Computed values

- δ′-Ti$_{2}$N: HSE (remark: without LO-TO splitting) highest optical phonon frequency at Γ 656 cm⁻¹